First-principles data

* 3R-WS2 (space group R3m), +1.5% uniaxial strain along [1-100], other dimensions held: r2SCAN+D3(BJ) E_strain 3.057 meV/atom, σ (uniaxial, tension positive) 3.695 GPa